Computed values

alpha-quartz germanium(IV) oxide / B3LYP / calculated smallest direct band-gap energy Eg,dir: 5.62 eV / D_calc: 3.98 g/cm³ / ΔE vs. competing phases: 7 meV per atom [experimental value: band gap 6.6 eV (hexagonal, quartz type), density 4.228 g/cm³ (α-quartz type, 298 K)]